aqueous [Zr(C2H3O3)(OH)(H2O)5]²⁺ (dodecahedral, singlet, ligand bound by 1 alcohol OH and 1 carboxyl O, protonated at coordinated alcohol O; ligand, in any protonation state: glycolate) was studied in B3LYP-D4/C-PCM with no outer waters, where its O-H bond distance (most positive H) equals 0.972 Å, its zero-point energy equals 510.7 kJ mol⁻¹ and its CN of Zr equals 8.
Within r2SCAN-D4//ωB97X-D3(BJ), the gas-phase dissociation Co(CO)(NO)(thf) → Co(CO)(thf) + NO (thf: tetrahydrofuran) (remark: not checked against measurements) is found to have a bond dissociation energy at 0 K of 2.34 eV.
Within DD-PBE0 on HSE06 geometries, Li on Al's site next to Ti on Al's site in wurtzite AlN [P63mc] (charge +1, spin 1, about C1 symmetry, nucleus: Ti with 4 N at 1.84 to 1.94 Å, part of the defect, 5.0 Å from the atom with the most spin) (remark: transition-metal guests' couplings missed their lab check; the ground state is unsure) is found to have an isotropic part of the ⁴⁷Ti hyperfine tensor of -0.27 MHz and an A_dip(⁴⁷Ti) (A∥ = A_iso + 2A_dip) of 0.05 MHz.
Within RPBE on rescaled r2SCAN geometries, an additional Ar atom in a-WSi₂ (in one cell, at the highest saddle of the easiest endless path, with nearby atoms W 2.59, Si 2.61, Si 2.62, Si 2.65, Si 2.70, W 3.21, W 3.32 Å away, without zero-point energy) (remark: not checked against measurements; a site's energy may be too low, if the glass itself settled; a most stable site has a host atom moved to another place, and a lower one may have been missed; for H in metallic glasses such barriers are mostly above the measured ones; a learned potential made the glass) is found to have an Ea,diff of 4.57 eV.
NH₃* dissociation to NH₂* and H* on the Ru(10-15) surface at a Cp precoverage of 1.8 nm⁻² (slab area 1.69 × 10⁻¹⁴ cm² per cell) was studied in harmonic transition-state theory on rev-vdW-DF2 (remark: this method missed its lab check on clean surfaces' barriers), where its 200 °C forward rate constant, log10(k/s⁻¹) equals 5.8, its 300 °C forward rate constant, log10(k/s⁻¹) equals 7.0, its 400 °C forward rate constant, log10(k/s⁻¹) equals 7.9 and its log10 of the backward rate constant in site⁻¹ s⁻¹ at 300 °C and unit coverages equals 0.2.
Within r2SCAN+rVV10 on rev-vdW-DF2 geometries, an ordered monolayer of the amine C10H6F17N (R-NH2 → RNH2*, R = 1H,1H,2H,2H-perfluorodecyl) on bare tetragonal SrTiO3(001), TiO2-ended (molecular coverage 2.2 nm⁻², 2 per periodic cell) (remark: not checked against measurements) is found to have a ΔE_rxn per molecule (vs uncoated surface + gas, negative if favourable) of -2.25 eV.
Within optB88-vdW//rev-vdW-DF2, the reaction Al(N(CH₃)₂)2(Cp)* → Al(N(CH₃)₂)2* + (Cp)* on Al-terminated NiAl(100) (remark: this method puts whole depositions too far uphill; an adsorbate's ring lies on the surface, and has nearly left its metal) is found to have an energy of reaction with all species adsorbed separately of -0.30 eV.
Within r2SCAN-D4//ωB97X-D3(BJ), the gas-phase dissociation NbF5(SMe2) → NbF4(SMe2) + F (remark: not checked against measurements) is found to have a bond dissociation energy at 0 K of 5.62 eV.